First-principles data

Formula & Space group & Method & Index of refraction at 589 nm (excitons included) \\
\hline
double perovskite Ba2YSbO6 & Fm-3m & G0W0+BSE & 2.031 \\